Simulation summary

Within rev-vdW-DF2, cyclo[C(C(CH)(CH3))CHCHC(CH3)CHCH] adsorbed on Ru(0001) is found to have a shortest C-Ru distance (adsorbate C, surface Ru) of 2.06 angstrom and a maximum C-C bond length within the adsorbate of 1.51 angstrom.